Simulation summary

Cu4InLa (#216), +1% equibiaxial strain in (001) / PET-OMat-S (machine-learned potential) (remark: without LO-TO splitting) / top optical phonon: 209 cm⁻¹
ReRhZr2 (#123), in the Zr2FeRh lattice / MACE-MPA-0 (machine-learned potential) (remark: without LO-TO splitting) / top optical phonon: 269 cm⁻¹
HgMg2S2Se (#160) / GGA-PBEsol (remark: without LO-TO splitting) / top optical phonon: 333 cm⁻¹
CsScSe2 (#160) / PET-OMat-S (machine-learned potential) (remark: without LO-TO splitting) / top optical phonon: 258 cm⁻¹
CuW2 (#164) / HSE (remark: without LO-TO splitting) / top optical phonon: 200 cm⁻¹
FN3O2S (#9), P = 1 GPa / r2SCAN+D3(BJ) (remark: without LO-TO splitting) / top optical phonon: 2286 cm⁻¹
CCr (#63) / GGA-PBEsol (remark: without LO-TO splitting) / top optical phonon: 672 cm⁻¹
Sn2Te6Zr (#12) / rVV10 (remark: without LO-TO splitting) / top optical phonon: 186 cm⁻¹
Li2CdGeSe2Te2 (Fmm2), +2% biaxial strain in the (010) plane / HSE (remark: without LO-TO splitting) / top optical phonon: 331 cm⁻¹
B2Nb (#194) / r²SCAN (remark: without LO-TO splitting) / top optical phonon: 865 cm⁻¹
Pt5Ta (#12), +1.5% equibiaxial strain in (001) / EAM (force field) (remark: without LO-TO splitting) / top optical phonon: 158 cm⁻¹
In2S (#164) / GGA-PBEsol (remark: without LO-TO splitting) / top optical phonon: 135 cm⁻¹